Simulation summary

compound	system	theory	remark	result
hydroxylated α-Al2O3(0001), with 5.1 terminal OH and 5.1 bridging OH per nm²	recoil ejection of OH from the surface, entire OH fragment knocked perpendicularly away from the surface, initially held by 1 O–Al bond with its O atom 0.61 Å lower than the highest atom, lateral cell area 1.37 nm², 0 K	r2SCAN molecular dynamics	not checked against measurements; the threshold for a recoil of one of its atoms alone could be quite different	threshold energy for recoil ejection 6.72 eV; recoil threshold in units of the frozen-atom removal energy 1.13
rearranged form of fluorinated wurtzite ZnO(10-10), with F	recoil ejection of Zn from the surface, Zn kicked along the outward surface normal, bonded by 4 Zn-F and 1 Zn-O bonds, 1.34 Å beneath the topmost atom, 1.34 nm² supercell, T = 0 K	r2SCAN molecular dynamics	not checked against measurements; may be off, as the trajectory didn't conserve energy well; it passes close to another atom	recoil energy threshold for removal of Zn as ZnF2 4.78 eV
bare MgO(100)	recoil ejection of O from the surface, kick 50° from the outward normal at a random open azimuth to the O atom, which has 5 O-Mg bonds to the surface and is outermost, 1.41 nm² cell at 0 K	r2SCAN molecular dynamics	not checked against measurements; it probably has to squeeze past another atom	threshold energy for recoil ejection 13.2 eV; recoil threshold in units of the frozen-atom removal energy 1.39
initially bare monoclinic HfO2(-111), then modified (O replaced by S: 0.8 per nm²)	recoil ejection of S from the surface, kick along the outward normal to the S atom, which has 3 S-Hf bonds to the surface and is outermost, 1.31 nm² cell at 0 K	r2SCAN molecular dynamics	not checked against measurements	threshold energy for recoil ejection 8.47 eV; recoil threshold in units of the frozen-atom removal energy 1.08